the gas-phase dissociative electron attachment e⁻ + HfF2Cl → HfF2 + Cl⁻ / r2SCAN-D4//ωB97X-D3(BJ) (remark: not checked against measurements; the spin-orbit correction may lower a closed shell slightly too much) / thermochemical onset at 0 K 1.80 eV
gas-phase reaction HfCpCl3 + Si(NH2)4 → Hf(NH2)CpCl2 + SiCl(NH2)3, second reactant: a molecular model of an amino group; surface modeled: silicon nitride / transition-state theory with Eckart tunneling on r2SCAN-D4//ωB97X-D3(BJ) (remark: not checked against measurements; the pair has a much lower bound form, so the molecule may stay on the site instead; another of the model's groups binds in the highest saddle, which may lie too low; overstated, as the saddle lies below the reactants) / log10 k at 100 °C (high-pressure limit, k in cm³ molecule⁻¹ s⁻¹) -15.6 / log10 k at 200 °C (high-pressure limit, k in cm³ molecule⁻¹ s⁻¹) -15.9 / log10 k at 300 °C (high-pressure limit, k in cm³ molecule⁻¹ s⁻¹) -16.1 / log10 k at 400 °C (high-pressure limit, k in cm³ molecule⁻¹ s⁻¹) -16.2
α-cristobalite SiO2(101) with 4.9 single silanols per nm², etch step (*O)2TiF2 + HF(g) → (*O)TiF3 + *OH (HF breaking the Ti-O back bond; once the site has reacted with 1 HF; Ti in place of the reacting Si atom; the site also has a dative bond to *OH), 1.63 nm² cell / rev-vdW-DF2//r2SCAN+rVV10 (remark: not checked against measurements) / E$_{ads}$ of the reactant (negative if bound) -0.66 eV / ΔE$_{rxn}$ from isolated reactants to product -0.39 eV
C-type Sc$_2$O$_3$, Va$_\text{O}$ center, net charge 0 e / r2SCAN (remark: leaves out electrons in basins with no nucleus) / 2-atom average of the Sc net atomic charge (Bader) at 2.1 Å from the defect center 1.88 e / Bader charge on a single Sc atom at 2.2 Å from the defect centre, the lower of 2 distinct values there 1.82 e / Bader charge of one Sc atom 2.2 Å from the defect center (higher value of the 2 types at that distance) 1.91 e / 4-atom average of the O net atomic charge (Bader) at 2.7 Å from the defect center -1.40 e / net Bader charge of one oxygen atom located 2.8 Å from the centre of the defect -1.40 e / 4-atom average of the O net atomic charge (Bader) at 3.2 Å from the defect center -1.39 e
Σ51 (117)[1-10] symmetric tilt grain boundary in CsCl-type RhAl / LAK + Landauer transport (remark: the same calculation in r2SCAN missed its lab check on pure metals' clean boundaries) / specific resistance 2.39 fΩ m² / average electron reflection coefficient 51.6 % / area-normalised Landauer conductance, G/A 0.2161 ×10¹⁵ S/m²
the gas-phase reaction Cu(dmap)2 + H2O → Cu(OH)(dmap) + Hdmap, dmap: 1-dimethylamino-2-propoxo / transition-state theory on PBE0-D3(BJ) (remark: not checked against measurements; the saddle lies below the separated products; the barrier from the reactants' complex may be much higher) / log10(k′/s⁻¹), with k′ the pseudo-first-order rate constant at 100 Pa co-reactant and 200 °C 0.8 / log10(k′/s⁻¹), with k′ the pseudo-first-order rate constant at 100 Pa co-reactant and 300 °C 1.6 / log10(k′/s⁻¹), with k′ the pseudo-first-order rate constant at 100 Pa co-reactant and 400 °C 1.7
gaseous Si(OMe)3(O2CH)⁺, doublet, cation of: (formato)trimethoxysilane / ωB97X-D3(BJ) / highest Hirshfeld spin population on any one OMe ligand 0.44 / Hirshfeld spin population on the formato ligand 0.53
AlHI2 adsorbed on Al-terminated Al3Ta(110) / detailed balance with unit sticking on rev-vdW-DF2 (remark: this method missed its lab check on binding energies) / lg(k$_{des}$/s⁻¹) at T = 200 °C -8.6 / lg(k$_{des}$/s⁻¹) at T = 300 °C -4.1 / lg(k$_{des}$/s⁻¹) at T = 400 °C -0.9
SiH$_2$F* -> SiH$_2$* + F* on δ-Ni$_2$Si(100) with Ni termination, in the b < a < c setting / RPBE//rev-vdW-DF2 / E$_{TS}$ − E$_{IS}$, with the adsorbed reactant as initial state 1.32 eV
Al$_2$Ca in Fd$\bar{3}$m, no. 227, off-stoichiometric, +0.2 at.% Al / RPBE + dilute-defect thermodynamics (remark: the same calculation in r2SCAN missed its lab check on diffusion in compounds) / sum of effective vacancy formation energy and migration energy for diffusion via Al vacancies at 300 °C 2.33 eV / sum of effective vacancy formation energy and migration energy for diffusion via Ca vacancies at 300 °C 1.14 eV / E$_a$ = E$_f$ + E$_m$ for diffusion mediated by Al antisite-vacancy pairs at 300 °C, effective value 1.49 eV / E$_a$ = E$_f$ + E$_m$ for diffusion mediated by Ca antisite-vacancy pairs at 300 °C, effective value 5.17 eV / effective E$_a$ of diffusion by the divacancy mechanism at 300 °C, sum of formation and migration energies 2.64 eV / Q$_{eff}$ (300 °C, Al interstitial, formation + migration) 2.46 eV
electron-impact ion-pair formation from gas-phase GaF$_2$I giving GaF$_2$⁺ and I⁻ / r2SCAN-D4//ωB97X-D3(BJ) (remark: not checked against measurements) / thermochemical onset at 0 K 9.28 eV
amorphous Si2N2O with 1.7 NH2, 3.4 OH and 3.4 NH per nm², reaction NH2* + H2O2 → OOH* + NH3 (surface group's replacement), surface supercell of 1.18 nm² / r2SCAN+rVV10 (remark: not checked against measurements; one patch of a glass that a learned potential made) / reactant adsorption energy (negative if bound) -0.79 eV / reaction energy at the most stable site found, from separated reactants to separated products -0.61 eV
wurtzite Al$_{0.67}$Sc$_{0.33}$N with 4.17% Ca on the cation sublattice and 4.17% O on the anion sublattice, zero stress, one Al$_{30}$Sc$_{16}$Ca$_2$N$_{46}$O$_2$ SQS supercell, coherent switching path through the planar layered-hexagonal structure / HSE06 on r2SCAN+rVV10 geometries / computed band gap (at the transition state) 2.9 eV
InGaZnO$_4$ (amorphous, low density, 4.75 g/cm³), O atom (bonded to 1 In and 3 Zn; 3.64 Å from the defect) at interstitial H (charge -1; as a hydroxyl; nearest metals Ga at 2.4 Å, Zn at 2.6 Å, In at 2.8 Å, Zn at 3.3 Å and Zn at 3.4 Å) / r2SCAN (remark: such values missed their lab check; a learned potential made the glass; metals trap two of the electrons, and in HSE06 such forms are almost never as stable as charge +1; includes a lasting rearrangement of the glass; the sign means little, as η is near 1) / ¹⁷O C_Q -2.69 MHz / EFG asymmetry parameter η 0.92
amorphous In-Ga mixed oxide with a molar In-to-Ga ratio of 1:1, Ga atom (bonded to 4 O at 1.83 to 1.90 Å) (the lower in coupling of 2 such), quenched sample no. 3, free of defects / HSE06 on r2SCAN geometries (remark: such values missed their lab check; a learned potential made the glass; the sign means little, as η is near 1) / quadrupole interaction constant C_Q of the ⁷¹Ga nucleus -15.1 MHz
aqueous equilibrium [SbCl(OH)2] + Cl⁻ + H⁺ ⇌ [SbCl2(OH)(H2O)] / PBE0-D3(BJ)/SMD//B3LYP-D4 with no outer waters and a literature proton hydration energy (remark: not checked against measurements, and ωB97M-V/SMD's mean absolute error on binding constants is 8.1 log units) / base-10 logarithm of the equilibrium constant at 25 °C 8.7